Simulation summary

ωB97M(2) with measured sublimation enthalpies run on reaction Rh(hfac)(CO)2(g) + CH3CH(CH3)OH(g) → Rh(s) + 1/2 Hhfac(g) + CH3C(CH3)O(g) + CHF3(g) + 1/4 C2H4(g) + 3 CO(g), Hhfac: hexafluoroacetylacetone (enol), hfac: hexafluoroacetylacetonate (remark: the same calculation in ωB97M-V missed its lab check) finished: reaction enthalpy at 298 K = 1.35 eV
CCSD(T) with measured sublimation enthalpies run on reaction MoO2I2(g) + 1/2 chd(g) → Mo(s) + 1/3 C6H6(g) + CO2(g) + 2 HI(g), chd: 1,3-cyclohexadiene finished: reaction enthalpy at 298 K = 0.21 eV
ωB97M(2) with measured sublimation enthalpies run on reaction Ru(Me-amd)2(CO)2(g) + 10 N2O(g) → Ru(s) + 6 CO2(g) + 4 HCN(g) + 7 H2(g) + 10 N2(g), Me-amd: N,N'-dimethylacetamidinate (remark: the same calculation in ωB97M-V missed its lab check) finished: reaction enthalpy at 298 K = -24.24 eV